formula  symmetry  method  remark  formation enthalpy [eV per atom]
InTaO4  C2/m  WC  doubtful: it includes the strain energy of another functional's geometry  -2.36
Ru2BC3  Fmm2  RPA@r2SCAN  doubtful: it includes the strain energy of another functional's geometry  0.41